When HfO$_{8}$Si$_{2}$Zr (Pm, No. 6) is calculated with DFT (PBEsol) (remark: doubtful), the hole mass (harmonic mean over directions) is 3.927 m_e.